{"compound": "rhombohedral AlScLa₂O₆", "space_group": "No. 148", "system": "(0001) plane strained biaxially by +1.6%, remaining dimensions unchanged", "method": "GGA-PBEsol", "remark": "without LO-TO splitting", "highest optical phonon frequency at Γ [cm^-1]": 681}
{"compound": "rhombohedral Rh₃MoZr₂", "space_group": "No. 166", "method": "PET-OMat-S (machine-learned potential)", "remark": "without LO-TO splitting", "highest optical phonon frequency at Γ [cm^-1]": 304}
{"compound": "tetragonal NiCoCaP₂", "space_group": "No. 119", "method": "MACE-MPA-0 (machine-learned potential)", "remark": "without LO-TO splitting", "highest optical phonon frequency at Γ [cm^-1]": 306}
{"compound": "NaSr2SiI", "space_group": "P4mm", "system": "+4.5% shear strain between [100] and [001]", "method": "PET-MAD-S 1.6 (machine-learned potential)", "remark": "without LO-TO splitting", "highest optical phonon frequency at Γ [cm^-1]": 276}